DFT (r2SCAN) gives a Ni substitutional on Cu (Ni$_{\mathrm{Cu}}$) in Ba$_2$IrCuO$_6$ (Fm$\bar{3}$m) (1 of 4 replaced) a spin polarisation near the Fermi level of 2.10 %.
rMS-RPBEl predicts that a Li$_3$NdBi$_2$(10$\bar{1}$0) slab (P$\bar{3}$m1) (d$_{slab}$ = 4.0 Å) (remark: doubtful) has a spin polarisation near the Fermi level of 79.76 %.
BEEF-vdW predicts that a neutral La antisite on the Sr site (La$_{\mathrm{Sr}}$) in Sr$_3$LaFe$_4$O$_{12}$ (Im$\bar{3}$m) (40-atom supercell) (remark: doubtful) has a spin polarisation near the Fermi level of -53.38 %.
DFT (PBEsol) gives a B substitutional on C (B$_{\mathrm{C}}$) in Cr$_4$AuGaC$_2$ (P$\bar{6}$m2) (1 of 8 replaced) a spin polarisation near the Fermi level of 1.10 %, a net spin moment of the cell of 1.014 μB and a largest spin moment on one atom of 0.549 μB.
DFT (PBEsol) gives a Br substitutional on O (Br$_{\mathrm{O}}$) (2-fold site) in VMoO$_5$ (P4/n) (1 of 20 replaced) a spin polarisation near the Fermi level of 10.75 % and a largest spin moment on one atom of 0.806 μB.
rVV10 predicts that V substituting for Ta in TaS2 (R-3m) (1 in 8) has a spin polarisation near the Fermi level of 14.12 %.
DFT (PBEsol) predicts that a neutral Rh-on-As antisite in Rh2Ni2AsP (P4mm) (24-atom cell) has a spin polarisation near the Fermi level of -5.60 %, a net spin moment of the cell of 2.232 μB and a largest spin moment on one atom of 0.732 μB.
DFT (PBEsol) gives a Ti substitutional on Nb (Ti$_{\mathrm{Nb}}$) (site 2 of 2) in Nb$_3$MnSe$_6$ (P6$_3$22) (1 of 12 replaced) (remark: doubtful: the average over energy may be far from the value at the Fermi level itself, and can even change the other way) a spin polarisation near the Fermi level of 45.06 %.
vdW-DF2 gives MgNi2O4 (C2/m) a spin polarisation near the Fermi level of 75.70 % and a largest spin moment on one atom of 0.799 μB.
DFT (PBEsol) gives a (100) thin film of ScHfCu (thickness ~8 Å, Au replacing the outermost Cu atoms) a spin polarisation near the Fermi level of 0.44 %.
hybrid DFT (HSE06) gives an YFeIrSi$_2$(100) slab (I$\bar{4}$m2) (d$_{slab}$ = 6.0 Å) (remark: doubtful) a spin polarisation near the Fermi level of 14.54 %.
r2SCAN+D3(BJ) predicts that a 2D slab of VPt$_2$S$_4$Te$_2$ (C2/m) (2-layer stack) (remark: doubtful) has a spin polarisation near the Fermi level of 68.45 %.
r2SCAN+rVV10 gives a PtNiF$_2$(11$\bar{2}$0) slab (R$\bar{3}$m) (d$_{slab}$ = 4.2 Å) (remark: doubtful) a spin polarisation near the Fermi level of -61.84 %.
DFT (r2SCAN) gives a NiCu$_3$Al(11$\bar{2}$0) slab (R3m) (d$_{slab}$ = 9.1 Å) (remark: doubtful) a spin polarisation near the Fermi level of -25.18 %.
OFR2 gives a neutral Nb monovacancy (V$_{\mathrm{Nb}}$) in Nb$_2$IrCo$_3$ (P6$_3$/mmc) (36-atom supercell) (remark: doubtful) a spin polarisation near the Fermi level of -9.05 % and a largest spin moment on one atom of 0.896 μB.
BEEF-vdW gives EuCdSn (P6$_3$mc) a spin polarisation near the Fermi level of 94.14 % and a largest spin moment on one atom of 6.641 μB.